crystal, space group, case, theory, remark, result
As substituting for Si at the Σ5 (210)[001] symmetric tilt grain boundary in diamond-cubic Si, -, "in charge state 0, with 0.99 nm² of boundary area per solute atom", HSE06, "not checked against measurements; a carrier is delocalized, so it depends on the cell's size", "segregation energy at the most stable site, relative to a substitutional site in bulk Si (negative = favorable segregation) -0.10 eV"
non-crystalline InGaZnO4 formed by cooling at 3 kelvin per picosecond, -, "O atom (bonded to 3 In at 2.06 to 2.14 Å), defect-free, melt-quenched sample 5", r2SCAN, such values missed their lab check; a learned potential made the glass, C_Q (e²qQ/h) of ¹⁷O 4.65 MHz; electric field gradient asymmetry parameter 0.59
Hf2Si2O5N2 glass, -, "reaction Si-N + H2O → Si-OH + H-N of one molecule with one Si-N bond, at one 1.69 Å bond picked as typical, with the attacked Si bonded to 3 O and 1 N, and the leaving N to 2 Si and 1 Hf at angles of 121° and 139° to the bond", transition-state theory on r²SCAN+rVV10, "not checked against measurements; a learned potential made the glass; other bonds change too; may be several orders of magnitude too high; the search is unsure in glasses with a metal; includes the molecule's move from another atom, where it may react more easily; the attacked bond doesn't fully break; no tunnelling or back reaction", "log10(k/s⁻¹) at 25 °C, with the molecule already next to the bond -24.6"
"In2O3:Hf (Ia-3, [Hf] = 9.5×10²⁰ cm⁻³, 3.12% of In sites)", -, "periodic neutral impurity centers of point group 2, first coordination shell of 6 O, pristine r2SCAN lattice vectors, non-SOC calculation", LAK on r²SCAN geometries, "not checked against measurements; another form is close in energy, and other methods may prefer it", "E_F − E_C (rigid-band approximation, undoped host at the same electron concentration) 1.172 eV; D(E_F) for rigid bands of the pure host at matched electron density 1.6e+21 per eV per cm³"
clean Co(0001), -, "ordered monolayer of the carboxylic acid C13H26O2 (R-COOH → RCOO* + ½ H2, R = dodecyl), surface density 4.76 molecules per nm², 1 in each cell", optB88-vdW on rev-vdW-DF2 geometries, not checked against measurements; uncertain by about 0.2 μB, Δμ_spin of the ferromagnetic slab (coated − uncoated) -0.1 μB per molecule
the reaction B2* → 2 B* on Co/Si-terminated CoSi(100), -, -, r²SCAN+rVV10//rev-vdW-DF2, "the same calculation in rev-vdW-DF2 missed its lab check; the surface itself rearranges; the saddle has no imaginary mode on a rigid slab; a lower path, on which other bonds change too, may exist; the barrier may be far too high, as the path may not begin at the reactant's lowest pose; the slab's lower magnetic state isn't used", activation energy from the adsorbed reactant 2.09 eV
single Cu atom adsorbed at a close-packed step of Rh(100), -, -, transition-state theory on RPBE with PBEsol's prefactor, "the same calculation in r2SCAN+rVV10 missed its lab check on barriers; the prefactor is assumed, and may be tenfold off", "interlayer mass-transport rate per path, exchange mechanism, downward, at 25 °C 1.9e-09 s⁻¹; interlayer mass-transport rate per path, exchange mechanism, downward, at 100 °C 3.6e-05 s⁻¹; interlayer mass-transport rate per path, exchange mechanism, downward, at 250 °C 2.7 s⁻¹; interlayer mass-transport rate per path, exchange mechanism, downward, at 400 °C 1400 s⁻¹"
Al-doped polar orthorhombic HfO2 (Pca2₁) with Al on 6.25% of cation sites and charge-compensating vacancies on 1.56% of O sites, -, "(001) film, biaxial strain ε = -3%, one quasi-random cation arrangement in a Hf30Al2O63 cell", r²SCAN+rVV10, -, CN_eff(Al) 5.4; average bond length of Al 1.910 Å; CN_eff(Hf) 6.7; average bond length of Hf 2.103 Å; CN_eff(O) 3.4; average bond length of O 2.088 Å
gas-phase conversion of Rh(CH2CHCH2)3 to Rh(CH2CHCH2)2I via protonolysis by HI with release of CH3CHCH2, -, -, r²SCAN-D4//ωB97X-D3(BJ), the same calculation in ωB97M-V missed its lab check on activation energies, activation enthalpy at 298 K relative to the separated reactants on the singlet surface 7.6 kJ/mol
surface reaction CH3CH2OH(ads) + F(ads) → CH3CH2O(ads) + HF(ads) on Mo(110) bearing 10.7 preadsorbed F per nm², -, in-plane cell area 1.12 nm², harmonic transition-state theory on optB88-vdW//rev-vdW-DF2, "the same calculation in rev-vdW-DF2 missed its lab check on clean surfaces' barriers; the layer rearranges into a higher form than its reference, and a lower one may exist; the layer has a lower arrangement that the search missed", "200 °C forward rate constant per site at unit coverages, log10(k/s⁻¹) 4.9; 300 °C forward rate constant per site at unit coverages, log10(k/s⁻¹) 6.5; 400 °C forward rate constant per site at unit coverages, log10(k/s⁻¹) 7.6"
the gas-phase reaction cyclo[CH(SiH3)CHCHCHCH] → Cp + SiH3, -, -, a collision-limit estimate on CCSD(T)//PBE0-D3(BJ) with Lindemann falloff, not checked against measurements, log10 of the upper-bound first-order rate constant (s⁻¹) at 300 °C under 100 Pa of N2 -8.1
one Cu adatom on Cu(100) with substitutional Mg at x = 0.25 in the first atomic layer, -, -, transition-state theory on r²SCAN+rVV10, "not checked against measurements; the adatom is metastable, as it's lower once it enters or rearranges the surface; the added element's arrangement is assumed", k_hop per path along the easiest direction (T = 25 °C) 560 s⁻¹; k_hop per path along the easiest direction (T = 100 °C) 62000 s⁻¹; k_hop per path along the easiest direction (T = 250 °C) 1.3e+07 s⁻¹; k_hop per path along the easiest direction (T = 400 °C) 2.5e+08 s⁻¹
"thermal ALD of Ru on Ru(0001) from Ru(tmm)(CO)3, then NH3, then H2", -, "doses: 10 Pa for 2 s then 100 Pa for 10 s then 100 Pa for 10 s, with 5 s purges, tmm: trimethylenemethane", a mean-field microkinetic model on r²SCAN+rVV10//rev-vdW-DF2 (worse than guessing on published processes), "this model missed its lab check; the model has no sink for the precursor's carbon, so any that stays limits growth; no growth of Ru; that may be false, as this functional puts deposition too far uphill; a gap in growth may be false, as a full layer can jam in the model", net number of Ru atoms deposited per unit area per cycle at 200 °C 0.030 atoms/nm²
ordered Ga0.125Al0.875N, "Cm, No. 8", "indium-on-aluminum substitution, atomically ordered alloy, substitution at the 2a Wyckoff site, 4 neighbouring N atoms, average site–N distance 1.90 Å", HSE06, -, single stable charge state of the dopant 0.00 e
zinc-blende BN, -, "tantalum-on-boron substitution, defect conc. 1E20/cm³, zero charge, 2 unpaired e⁻", PBEsol (partly with r²SCAN force constants) + T-matrix and Boltzmann transport, "the same calculation in r2SCAN missed its lab check; leaves out scattering by the defect's spin or reorientation; rough, as a distortion around the defect is nearly unstable; the force constants are rough", average inverse phonon lifetime due to defects at 3 THz 5.1 ns⁻¹; average inverse phonon lifetime due to defects at 4 THz 7.7 ns⁻¹; average inverse phonon lifetime due to defects at 6 THz 19 ns⁻¹; average inverse phonon lifetime due to defects at 8 THz 43 ns⁻¹; average inverse phonon lifetime due to defects at 12 THz 120 ns⁻¹; average inverse phonon lifetime due to defects at 16 THz 130 ns⁻¹
the reaction TiBr4(g) + 13/2 [Al(CH3)2Cl]2(g) + 13/2 H2(g) → Al3Ti(s) + 26/3 Al(CH3)3(g) + 4/3 AlBr3(g) + 13 HCl(g), -, -, CCSD(T) with measured sublimation enthalpies and rev-vdW-DF2's formation energy of the solid, -, enthalpy of reaction at 298 K 23.01 eV
NTi, "Fm-3m, No. 225", "isotropic in-plane tensile strain, (110) orientation, out-of-plane lattice spacing optimized", RPBE, not checked against measurements; in r2SCAN an instability sets in before the peak, "biaxial σ_ideal (true stress, first peak) 53.2 GPa; nominal equibiaxial strain at the stress maximum 22 %"
adsorbed CH3O layer on N-terminated ε-phase TaN(10-11), -, in-plane cell area 1.12 nm², r²SCAN+rVV10//rev-vdW-DF2, not checked against measurements, "mean formation energy per adsorbate at 0.9 per nm², referenced to CH4(g), H2O(g) and H2(g) -1.23 eV; mean formation energy per adsorbate at 1.8 per nm², referenced to CH4(g), H2O(g) and H2(g) -1.22 eV; mean formation energy per adsorbate at 3.6 per nm², referenced to CH4(g), H2O(g) and H2(g) -1.20 eV; mean formation energy per adsorbate at 5.4 per nm², referenced to CH4(g), H2O(g) and H2(g) -1.04 eV; mean formation energy per adsorbate at 6.3 per nm², referenced to CH4(g), H2O(g) and H2(g) -0.95 eV; mean formation energy per adsorbate at 7.1 per nm², referenced to CH4(g), H2O(g) and H2(g) -0.86 eV"
Ru replacing Ni at the Σ9 (221) symmetric tilt boundary about [1-10] in CsCl-type NiAl, -, A = 0.74 nm² per solute, RPBE, not checked against measurements; the cut leaves faces that lie above the crystal's plain ones, "Rice-Wang ΔW_sep per solute, no solute migration to a better surface site after cleavage (< 0 embrittling) 0.50 eV"
"Al0.67Sc0.33N, layered hexagonal, buckling suppressed by constraint, Lu dopant on 12.5% of cation sites", -, "no applied stress, one SQS realization with cell contents Al26Sc16Lu6N48", r²SCAN+rVV10, the same calculation in HSE06 missed its lab check, calculated VBM–CBM gap (counting any defect levels) 1.46 eV
a-InGaZnO (In:Ga:Zn = 1:3:6), -, "O atom (neighbours Ga at 1.85 Å (which has 4 O), Zn at 1.89 Å (2 O), Zn at 1.90 Å (4 O); 3.25 Å from the defect) at an O vacancy holding one H (charge 0; as H on metal; the missing O was bonded to 1 Ga and 3 Zn; nearest metals Zn at 1.6 Å, Zn at 1.7 Å, Zn at 1.8 Å, Zn at 3.5 Å and Zn at 3.5 Å)", r2SCAN, a learned potential made the glass; this form is never the stable one in HSE06, s-orbital spin population in the atom's PAW sphere 0.006 electrons; α minus β p-electron population in the atom's PAW sphere 0.042 electrons
bare monoclinic ZrO2(-111), -, "surface Zr atom (bonded to 6 O, and to O of the adsorbate; 1.4 Å below the adsorbate-free surface's top heavy atom; one of 2 alike) beside reacted hexafluoroacetylacetone (enol) (split into C5HF6O2 (on Zr) and H (on O)), coverage 0.75 per nm²", HSE06 ΔSCF on r²SCAN+rVV10 geometries, "its lab check passed, but had no case like this; other products may be lower; less sure for a transition metal in a compound", binding energy offset of the zirconium 3d5/2 photoemission peak from the substrate's own peak 0.12 eV
RuAl6, Cmcm, "r2SCAN structure, axes b < a < c", r²SCAN + Boltzmann transport with a constant mean free path, "this method missed its lab check; the bands' parts of the mean Hall coefficient nearly cancel, so unequal scattering could change even its sign; so anisotropic that a polycrystal's value can lie far from the mean", apparent carrier conc. n_Hall at 295 K (from magnitude of avg. R_H) 2.19 ×10²² cm⁻³; 295 K Hall mobility per nm of MFP 1.15 cm²/(V s)
"SiC (4H polytype, (0001) surface, one H bound to each top Si)", -, "tetrakis(dimethylamido)hafnium adsorbed, at a gas pressure of 10 Pa, in a 0.98 nm² simulation cell", transition-state theory on optB88-vdW//r²SCAN+rVV10, not checked against measurements; on the hexagonally stacked one of this polytype's two terraces, "log10 of the equilibrium fractional coverage by the intact molecule at 250 °C, ignoring reactions -8.0"
gas-phase reaction GaH2(OSiMe3) → GaH + SiMe3(OH), -, -, ωB97M-V//PBE0-D3(BJ), not checked against measurements, "enthalpy of activation at 298 K (one step) 238.9 kJ/mol; ΔG^‡ for one step at 298 K, 1 bar 235 kJ/mol; ΔG^‡ for one step at 500 K, 1 bar 233 kJ/mol; ΔG^‡ for one step at 700 K, 1 bar 232 kJ/mol"
a-InGaZnO (In:Ga:Zn = 4:2:3), -, "O atom (bonded to 2 In, 1 Ga and 1 Zn; 3.30 Å from the defect) at an O vacancy holding one H (charge +1; as H on metal; the missing O was bonded to 3 In; nearest metals In at 2.0 Å, In at 2.2 Å, In at 2.2 Å, Ga at 3.0 Å and Zn at 3.1 Å)", HSE06 on r²SCAN geometries, such values missed their lab check; a learned potential made the glass, C_Q (e²qQ/h) of ¹⁷O -2.79 MHz
0°-aligned MoSe2 bilayer undergoing interlayer slip from AbA-BcB to AbA-CaC stacking, -, "biaxial strain ε = -4%, site order: bottom to top, uppercase = anion", optB86b-vdW, not checked against measurements; sensitive to the choice of valence shells, binding energy per area between adjacent layers 25.33 meV Å⁻²; interlayer sliding barrier 13.60 meV per unit cell; area-normalized sliding barrier 1.573 meV Å⁻²; max. interlayer shear stress 437 MPa
reaction Ir(EtCp)* → Ir* + (EtCp)* on Ir(111), -, -, optB88-vdW//rev-vdW-DF2, the same calculation in rev-vdW-DF2 missed its lab check; the saddle has no imaginary mode on a rigid slab; DFT didn't follow the whole path, activation energy from the adsorbed reactant 1.87 eV
β′-AgMg, -, relaxed using the r2SCAN functional, LAK + Boltzmann transport with a constant mean free path, the same calculation in r2SCAN missed its lab check, apparent carrier conc. n_Hall at 295 K (from magnitude of avg. R_H) 10.8 ×10²² cm⁻³; 295 K Hall mobility per nm of MFP 0.627 cm²/(V s)
wurtzite GaN, P63mc, "Si on Ga's site next to a vacancy of Ga, charge -2", r2SCAN, "such values missed their lab check, which had only other elements", "initial-state ΔE_B(Ga 2p) w.r.t. perfect crystal (avg. of 2 atoms at r = 2.7 Å from defect center, lower-valued of 2 site types at this r) -0.90 eV; Ga 2p BE(defective) − BE(pristine), initial state only, 2-atom mean for the higher-valued of 2 kinds of site at 2.7 Å from the defect centre -0.80 eV; initial-state Ga 2p BE shift vs. the perfect crystal (avg. of 2 atoms, 3.5 Å from defect center) -1.10 eV; initial-state ΔE_B(Ga 2p) w.r.t. perfect crystal (avg. of 3 atoms at r = 4.2 Å from defect center, lower-valued of 2 site types at this r) -1.10 eV; initial-state Ga 2p core-level binding energy shift relative to the pristine crystal for an atom 4.2 Å from the defect center (higher value of 2 inequivalent site types at that distance) -0.31 eV; Ga 2p XPS binding energy shift from the pristine host (initial-state approximation, one atom 4.7 Å away from the defect center) -1.11 eV"
the gas-phase dissociative electron attachment e⁻ + InMe2(OMe) → InMe2 + OCH3⁻, -, -, r²SCAN-D4//ωB97X-D3(BJ), not checked against measurements, thermodynamic threshold (T = 0 K) 1.77 eV
aqueous cleavage of the Si-N bond of Si(NH2)2(OH)-NHSiH3 (a cluster model of silicon nitride) by NH2OH (by its O), -, "3 added explicit waters, c(etchant) = 1 mol/L, along the associative path", ωB97M-V/C-PCM//B3LYP-D4, "this method missed its lab check; the change with temperature is unreliable; probably overstates the barrier, as another protonated group would leave first; ωB97M-V's Si-N barriers are far below those from measured etch rates", log10 of the reaction rate per bond in 1/s from the Eyring equation at 80 °C with 1 M etchant -0.5